BaAl₂PbO₆ (R32) / DFT-PBE / a 5.463 Å / cell length c 13.58 Å / ρ 7.019 g/cm³ / average nearest-neighbour interatomic distance 2.045 Å / shortest Pb–neighbor distance in the first coordination shell 2.233 Å / first-shell Pb bond distance (max.) 2.233 Å
Rb₄AgFeF₈ (C2/m), uniaxially strained by -1% along [010] / DFT-PBEsol (remark: not the ground state) / a 14.53 Å / cell parameter along the b axis 4.191 Å / cell length c 8.805 Å / ρ 4.279 g/cm³ / average nearest-neighbour interatomic distance 2.267 Å / first-shell Fe bond distance (max.) 2.095 Å
MgScGaO₄ (R3m) / DFT-r2SCAN / a 3.305 Å / cell length c 25.05 Å / ρ 4.268 g/cm³ / average nearest-neighbour interatomic distance 1.972 Å / shortest Ga–neighbor distance in the first coordination shell 1.909 Å / first-shell Ga bond distance (max.) 1.967 Å
Rb2Ni3SnF12 (R-3m) / PBE+U / a 7.352 Å / cell length c 19.02 Å